PBEsol predicts that Cs4Au2PSb [Amm2] has a bulk modulus B0 of 17 GPa.
BLYP gives cubic Mg1 Sr1 [Pm-3m, cubic] a bulk modulus B0 of 19 GPa.
rVV10 predicts that tetragonal Co2 Mn1 Pd1 Pt2 [P4mm, tetragonal] has a bulk modulus B0 of 152 GPa.
LDA predicts that 2H-WSSe has a bulk modulus B0 of 68 GPa.